Calculated properties

| Compound | Symmetry | System | Method | Remark | Result |
|---|---|---|---|---|---|
| monoclinic KCaBrI2 | P21/m | - | GGA-PBEsol | - | harmonic mean of the directional hole effective masses 1.383 m_e; GH 3.50 GPa; modulus of elasticity (Hill average) 9.09 GPa; Poisson's ratio (Voigt–Reuss–Hill average) 0.299; polycrystalline longitudinal sound velocity 1.887 km s⁻¹ |
| rhombohedral HfZr3Se8 | R-3m | - | DFT-LDA | doubtful: it includes the strain energy of another functional's geometry | ΔE_mix vs. R-3m ZrSe2 and R-3m HfSe2 0.191 meV atom⁻¹ |
| hexagonal Y3CoAl3Sn2 | P-62m | (10-10) surface, 6.2 Å film | HSE06 hybrid DFT | - | work function φ 3.72 eV |
| rhombohedral RhPt3Al4 | R3 | substitutional Ir on the Pt site, 1 in 12 | r2SCAN+SOC | doubtful: it includes the strain energy of another functional's geometry | substitution energy 0.54 eV |
| Y5Sc3As8 | R-3m | neutral Y vacancy (site 1 of 3), 32-atom cell, from the pure elements | MACE-MPA-0 (machine-learned potential) | - | E_f 5.57 eV |
| orthorhombic Co5Al6 | Immm | - | DFT-LDA | - | mean density of states in a window of roughly ±0.4 eV centred on EF 0.466 states/eV per atom |
| monoclinic Ta4VGe3 | C2/c | neutral Ge-on-Ta antisite defect, 32-atom cell, from the pure elements | WC | doubtful: it includes the strain energy of another functional's geometry | E_f 1.76 eV |
| double perovskite MgLa2GeO6 | - | substitutional Sb on the Ge site, 1 in 7 | r2SCAN+rVV10 | - | net spin magnetisation per cell 1 μ_B; max. atomic spin moment ms 0.217 μ_B |